Formula  Space group  Functional  Average volume per atom [Å^3/atom]
Cd2N  Pbcn  DFT-PBEsol  16